| crystal | space group | system | functional | spin population summed over all Pt atoms [electrons] | spin population summed over all Sb atoms [electrons] | spin population summed over all Si atoms [electrons] |
|---|---|---|---|---|---|---|
| diamond cubic Si | Fd-3m | Pt on Si's site next to Sb on Si's site, charge 0, spin 1/2, about Cs symmetry | DD-PBE0 on HSE06 geometries | 0.22 | 0.02 | 0.77 |